Computed values

- Ti–N bond-breaking step in wet etching of surface-oxidized titanium nitride by aqueous H₂O₂ (Ti(OH)₃-NH₂ cluster, no O–O scission), with 3 extra explicit water molecules and 1 M etchant, route where the new group first attaches to the metal: ωB97M-V/SMD//B3LYP-D4 (remark: this method missed its lab check; no saddle was found, so a constrained structure stands in for it; includes the metal's uptake of water; the metal may hold too few waters) free energy of the Ti–O bond-forming transition state TS1 relative to the isolated reactants at 25 °C 0.5 kJ/mol